{"formula": "SnPb4Se5", "sg": "R-3m", "xc": "MACE-MPA-0 (machine-learned potential)", "formation energy [eV/atom]": -0.55}
{"formula": "TiMo₂S₃Se₃", "sg": "Cm", "xc": "PET-MAD-S 1.6 (machine-learned potential)", "remark": "doubtful: it includes the strain energy of another functional's geometry", "formation energy [eV/atom]": -1.00}
{"formula": "Ca₂Ir₃Sn", "sg": "R3̄m", "xc": "PBEsol", "formation energy [eV/atom]": -0.44}
{"formula": "C13H17Cl2N5O2Pt", "sg": "P-1", "xc": "BEEF-vdW", "remark": "doubtful: it includes the strain energy of another functional's geometry", "formation energy [eV/atom]": -0.19}
{"formula": "MgTi₂C", "sg": "R3m", "xc": "WC", "formation energy [eV/atom]": -0.53}
{"formula": "MgTi₃Ni₄", "sg": "R3̄m", "xc": "PBEsol", "formation energy [eV/atom]": -0.35}
{"formula": "C10H8N3O6V", "sg": "C2", "xc": "N12", "remark": "doubtful: it includes the strain energy of another functional's geometry", "formation energy [eV/atom]": -0.60}
{"formula": "HgZn₃S₂Te₂", "sg": "R3m", "xc": "r2SCAN", "remark": "doubtful: it includes the strain energy of another functional's geometry", "formation energy [eV/atom]": -0.55}
{"formula": "BaPtS₃", "sg": "P6₃/mmc", "xc": "HSE06", "remark": "doubtful: it includes the strain energy of another functional's geometry", "formation energy [eV/atom]": -1.11}
{"formula": "CaAlBr₆", "sg": "Fm3̄m", "xc": "r²SCAN+D4", "remark": "doubtful: it includes the strain energy of another functional's geometry", "formation energy [eV/atom]": -1.44}
{"formula": "Mg₃Zn₄Si₂", "sg": "P6̄2m", "xc": "PBEsol", "formation energy [eV/atom]": -0.07}
{"formula": "La₅Ga₃", "sg": "P6₃/mcm", "xc": "PBEsol", "remark": "doubtful: it relaxed to a cell whose proportions differ from the given one's by over 8%", "formation energy [eV/atom]": -0.40}